Simulation summary

DFT-r2SCAN predicts that Al3AuNiPdZr3 (space group P-6) has a unscreened plasma energy of free electrons of 2.55 eV, a least unscreened plasma energy over polarisations of 1.68 eV, a lowest plasmon of 15.70 eV, a sunlight absorbed by an opaque piece of 42 %, a daylight through a 10 nm film of 22 % and a width of hyperbolic range of 0.00 eV.
r²SCAN+rVV10 gives C10H9Cl4N3Pt (space group P21/m) an electron density of states mass of 3.7 m_e, an effective density of conduction states at 300 K of 1.8e+20 per cm³, a distance to the next conduction band of 0.00 eV, a hole mass of 1.6 m_e, a hole density of states mass of 3.3 m_e and an effective density of valence states at 300 K of 1.5e+20 per cm³.
DFT-r2SCAN gives BCuHg2S4 (space group I-4) a band centre from the valence band top (filled shells, S 3p) of -3.84 eV.
DFT-r2SCAN gives Sc4ZrN4 (space group I4/m) an absorption of a small sphere in water (400 to 700 nm) of 23 μm²/μm³ and an absorption of a small sphere in water (700 to 1350 nm) of 11 μm²/μm³.
DFT-r2SCAN predicts that Ag3Sr2Zn2 (space group C2/m) has a mean Bader charge (Sr) of 1.32 e, a mean Bader charge (Ag) of -0.69 e and a mean Bader charge (Zn) of -0.29 e.
r²SCAN+rVV10 gives La2PdTe (space group Cmcm) a bulk modulus of 64 GPa.
r²SCAN+rVV10 shifted to the HSE06 gap predicts that LiBa3US6 (space group R-3c) has a refractive index at 589 nm (across c) of 2.37 and a refractive index at 589 nm (along c) of 2.36.
DFT-r2SCAN predicts that AlO4P-11 (space group Ima2) has a hole mass (along c) of 1.8 m_e.